wurtzite Al0.75Sc0.25N with Lu on 8.33% of the cation sites (stress-free, one quasi-random Al32Sc12Lu4N48 cell) was studied in DFT-PBEsol (remark: the same calculation in r2SCAN+rVV10 missed its lab check), where its optical permittivity perpendicular to c equals 5.44 and its optical permittivity along c equals 5.71.

zinc- and tin-codoped wurtzite GaN, with 12.5% and 12.5% of cation sites occupied, respectively (zero stress, one Ga₃₆Zn₆Sn₆N₄₈ special quasirandom structure (SQS)) was studied in r2SCAN+rVV10, where its mean Born effective charge of Ga (perpendicular to c) equals 2.67 e, its mean Born effective charge of Ga (along c) equals 2.80 e, its mean Born effective charge of Sn (perpendicular to c) equals 3.28 e, its mean Born effective charge of Sn (along c) equals 3.49 e, its mean Born effective charge of Zn (perpendicular to c) equals 1.94 e and its mean Born effective charge of Zn (along c) equals 2.08 e.

Within DFT (LDA), wurtzite AlN with Mg on 16.7% of the cation sites and Ta on 8.33% of the cation sites ((0001) film at +2% biaxial strain, one quasi-random Al36Mg8Ta4N48 cell, single domain) (remark: the same calculation in r2SCAN+rVV10 missed its lab check) is found to have a piezoelectric constant d33,f of a clamped film (along its normal) of 12.79 pm/V.

Within HSE06-D3(BJ)//r2SCAN+rVV10, the reaction Ni* + Cl* + H2(g) → NiH* + HCl(g) at a top Ni atom (originally bonded to 5 Cl) on NiCl₂(101̄4) slab (1.44 nm² supercell) (remark: not checked against measurements; a state may be metastable) is found to have a reaction energy of the ligand's uptake of 1.79 eV.

The (B_Ga–V_N) defect complex in wurtzite GaN (global-minimum configuration found for each charge state) was studied in DFT (r2SCAN) (remark: its two charges lie on unlike sites or axes; not checked against measurements), where its transition level above valence band (+3/+1) equals 0.17 eV, its pressure coefficient of the transition level's height above the valence band (+3/+1) equals -40 meV/GPa and its pressure coefficient of the transition level's depth below the conduction band (+3/+1) equals 76 meV/GPa.

Within DFT (r2SCAN), 4H-SiC (P63mc) with Al on 2.08% of the Si sites (1.0×10²¹ cm⁻³) (periodic array of neutral dopants, site beside 4 C (hexagonal), at the undoped r2SCAN lattice, site symmetry 3m, no spin-orbit coupling) (remark: the same calculation in HSE06 missed its lab check; another form is close in energy, and other methods may prefer it) is found to have an optical effective mass along c (undoped host with as many holes in rigid bands) of 1.02 m_e and an optical effective mass perpendicular to c (undoped host with as many holes in rigid bands) of 1.11 m_e.

Within DFT (r2SCAN), interstitial oxygen in amorphous indium gallium zinc oxide (In:Ga:Zn = 3:1:2) (site forming a peroxide in charge state 0, one O bonded to Zn (2.16 Å) and two In (2.21 and 2.40 Å), the other to two In (2.12 and 2.25 Å)) (remark: a learned potential made the glass; not checked against measurements, and a related check on crystals missed; a single hole may be bound too weakly; one site in one model; includes a lasting rearrangement of the glass) is found to have an effective correlation energy U of 0.04 eV.

Within DFT (r2SCAN), substitutional Al on the Ru site at the 52.2° Σ75 (3 4̄ 0)/(2 1̄1 10) asymmetric grain boundary in CsCl-type RuAl (areal antisite concentration of 1.5 nm⁻², lowest-energy geometry obtained) (remark: not checked against measurements) is found to have a segregation energy from a substitutional site in bulk RuAl (negative if bound) (mean per antisite atom) of -1.22 eV.

Ga-doped, O-deficient tetragonal ZrO₂ (P42/nmc) with Ga on 6.25% of cation sites and compensating vacancies on 1.56% of O sites (polar-phase (111) in-plane lattice, ε∥ = -2%, this phase in its lowest-energy epitaxial orientation, single quasirandom Zr₃₀Ga₂O₆₃ supercell) was studied in DFT-PBEsol (remark: not checked against measurements), where its mean optical permittivity equals 5.45.

the reaction Ti(CH3)2Cp2* + H* → Ti(CH3)2(Cp)* + CpH* on Si-terminated C54-TiSi2(111) was studied in rev-vdW-DF2 (remark: this method puts whole depositions too far uphill), where its reaction energy (each species adsorbed separately) equals 0.09 eV.

Within B2GP-PLYP-D3(BJ)//ωB97X-D3(BJ), the gas-phase ion-pair formation e⁻ + InH2(PH3) → InH2⁻ + PH3⁺ + e⁻ (remark: not checked against measurements) is found to have a thermochemical threshold energy at 0 K of 8.74 eV.

Within r2SCAN+rVV10//rev-vdW-DF2, COOH_ads → CO₂_ads + H_ads on silicon-terminated Mo₃Si(110) (remark: not checked against measurements) is found to have a reaction energy (each species adsorbed separately) of 0.07 eV.

H₃PO₄-mediated Si–N bond hydrolysis in Si(CH₃)(NH₂)₂–NHSiH₃ (SiCN cluster model) in water (microsolvated by 3 extra waters, 1 mol/L etchant, associative route) was studied in LC-ωPBE-D3(BJ)/SMD//B3LYP-D4 (remark: this method missed its lab check; probably overstates the barrier, as another protonated group would leave first; ωB97M-V's Si-N barriers are far below those from measured etch rates), where its Gibbs energy barrier at 25 °C (largest rise from the reactants or any minimum reached first) equals 45.6 kJ/mol and its log10 of the Eyring rate per bond in s⁻¹ (25 °C, 1 mol/L of etchant) equals 4.8.

the gas-phase dissociation InMe(Me-amd) → In(Me-amd) + CH3 (Me-amd: N,N'-dimethylacetamidinato) was studied in ωB97M-V//ωB97X-D3(BJ) (remark: not checked against measurements), where its bond dissociation energy at 0 K equals 0.94 eV.

Within r2SCAN+rVV10, Na single atom on pristine 1H-phase MoSe₂ monolayer, free-standing (remark: not checked against measurements) is found to have a barrier to pass through the sheet from where it lands of 5.74 eV.

Within CCSD(T)//ωB97X-D3(BJ), the appearance of H⁺ from gaseous SiH₃(OCH₂CF₃) under electron impact (co-products: SiH₂(OCH₂CF₃) + 2 e⁻) (remark: not checked against measurements) is found to have a thermochemical threshold energy at 0 K of 17.55 eV.